First-principles data

cuprite (Cu2O) was studied in PET-OMat-S (machine-learned potential), where its minimum optical phonon frequency ω_min at the Γ point (imaginary modes negative) equals 43.53 1/cm.
SiGe [Pmma] (-0.8% uniaxial strain along [001]) was studied in GGA-PBEsol, where its minimum optical phonon frequency ω_min at the Γ point (imaginary modes negative) equals 92.11 1/cm.
hexagonal GaN (+1.5% shear strain between [1-100] and [0001]) was studied in GGA-PBEsol, where its minimum optical phonon frequency ω_min at the Γ point (imaginary modes negative) equals 137.8 1/cm.
Within GGA-PBEsol, zinc-blende CdSe [F-43m] (+1% biaxial strain in the (001) plane) is found to have a minimum optical phonon frequency ω_min at the Γ point (imaginary modes negative) of 163.3 1/cm.
Within GGA-PBEsol, hcp Pt (+3% biaxial strain in the (0001) plane) is found to have a minimum optical phonon frequency ω_min at the Γ point (imaginary modes negative) of 41.44 1/cm.
Within PET-OMat-S (machine-learned potential), cubic ReO3 (+1.5% biaxial strain in the (110) plane, other dimensions held) is found to have a minimum optical phonon frequency ω_min at the Γ point (imaginary modes negative) of 306.1 1/cm.
Within WC, HfTeF2 [P4/mmm] (+2% biaxial strain in the (001) plane) is found to have a minimum optical phonon frequency ω_min at the Γ point (imaginary modes negative) of -40.22 1/cm.
cubic TiTaRu2 [Fm-3m] was studied in GGA-PBEsol, where its minimum optical phonon frequency ω_min at the Γ point (imaginary modes negative) equals 168.2 1/cm.
hexagonal Mg2Pd3O8 [P63mc] was studied in GGA-PBEsol, where its minimum optical phonon frequency ω_min at the Γ point (imaginary modes negative) equals 78.58 1/cm.
tetragonal ordered Sc0.5In0.5N [P4/mmm] (-1% uniaxial strain along [110]) was studied in r2SCAN meta-GGA, where its minimum optical phonon frequency ω_min at the Γ point (imaginary modes negative) equals 157.2 1/cm.
C15 MgCu2 was studied in GGA-PBE, where its minimum optical phonon frequency ω_min at the Γ point (imaginary modes negative) equals 102.4 1/cm.
Within GGA-PBEsol, cubic LiPdIn2 [Fm-3m] is found to have a minimum optical phonon frequency ω_min at the Γ point (imaginary modes negative) of 123.9 1/cm.
A two-dimensional structure of TiSe2 was studied in MACE-MPA-0 (machine-learned potential), where its minimum optical phonon frequency ω_min at the Γ point (imaginary modes negative) equals 114.5 1/cm.
Within GGA-PBE, tetragonal AuBiO2 [P4mm] is found to have a minimum optical phonon frequency ω_min at the Γ point (imaginary modes negative) of -92.84 1/cm.
trigonal B2NP [P3m1] (+3% uniaxial strain along [0001], other dimensions held) was studied in GGA-PBEsol, where its minimum optical phonon frequency ω_min at the Γ point (imaginary modes negative) equals 278.4 1/cm.
Within PBE+D3(BJ), Ga2SeS [P63mc] (-1% uniaxial strain along [1-100]) is found to have a minimum optical phonon frequency ω_min at the Γ point (imaginary modes negative) of 21.50 1/cm.
Within MACE-MPA-0 (machine-learned potential), Fe9NiPd2 [P4/mmm] is found to have a minimum optical phonon frequency ω_min at the Γ point (imaginary modes negative) of 108.2 1/cm.
Within r2SCAN meta-GGA, tetragonal Al3Sn [I4/mmm] (remark: doubtful: it relaxed to a cell whose proportions differ from the given one's by over 8%) is found to have a minimum optical phonon frequency ω_min at the Γ point (imaginary modes negative) of 81.88 1/cm.
Within EAM (force field), trigonal PtCu2 [P-3m1] (+1% biaxial strain in the (0001) plane) is found to have a minimum optical phonon frequency ω_min at the Γ point (imaginary modes negative) of 72.43 1/cm.
orthorhombic PtCoGeSi [Pmn21] was studied in MACE-MPA-0 (machine-learned potential), where its minimum optical phonon frequency ω_min at the Γ point (imaginary modes negative) equals 65.65 1/cm.
Within PET-OMat-S (machine-learned potential), Cd3Zn3SeTe5 [Cm] is found to have a minimum optical phonon frequency ω_min at the Γ point (imaginary modes negative) of 27.34 1/cm.
tetragonal SrTaO2Se [P4/mmm] was studied in PET-OMat-S (machine-learned potential), where its minimum optical phonon frequency ω_min at the Γ point (imaginary modes negative) equals -115.9 1/cm.
Within GGA-PBEsol, FeSi-type RuSi (-0.75% biaxial strain in the (001) plane) is found to have a minimum optical phonon frequency ω_min at the Γ point (imaginary modes negative) of 163.3 1/cm.
Within r2SCAN meta-GGA, hexagonal BaSn5 [P6/mmm] is found to have a minimum optical phonon frequency ω_min at the Γ point (imaginary modes negative) of 29.57 1/cm.
breithauptite (NiSb) [P63/mmc] (+1% uniaxial strain along [0001]) was studied in DFT-LDA, where its minimum optical phonon frequency ω_min at the Γ point (imaginary modes negative) equals 138.9 1/cm.
Within GGA-PBEsol, trigonal GaAl2As2Sb [P3m1] is found to have a minimum optical phonon frequency ω_min at the Γ point (imaginary modes negative) of 48.54 1/cm.
cubic ordered K0.5Rb0.5CuF3 [Fm-3m] was studied in PET-OMat-S (machine-learned potential), where its minimum optical phonon frequency ω_min at the Γ point (imaginary modes negative) equals -138.4 1/cm.
Within PET-OMAD-S (machine-learned potential), Sn5Si3 [P3m1] is found to have a minimum optical phonon frequency ω_min at the Γ point (imaginary modes negative) of 27.63 1/cm.
Within PET-MAD-S 1.6 (machine-learned potential), monoclinic HfWN [Cm] is found to have a minimum optical phonon frequency ω_min at the Γ point (imaginary modes negative) of 87.66 1/cm.
trigonal ordered Cd0.5Hg0.5S [P3m1] (-1.2% biaxial strain in the (10-10) plane) was studied in Stillinger-Weber (force field), where its minimum optical phonon frequency ω_min at the Γ point (imaginary modes negative) equals 74.46 1/cm.
Within MACE-MPA-0 (machine-learned potential), tetragonal Ti4TaC5 [I4/mmm] is found to have a minimum optical phonon frequency ω_min at the Γ point (imaginary modes negative) of 123.8 1/cm.
Within r2SCAN meta-GGA, PtCuAl3 [P3m1] (+2% biaxial strain in the (0001) plane, other dimensions held) is found to have a minimum optical phonon frequency ω_min at the Γ point (imaginary modes negative) of 103.2 1/cm.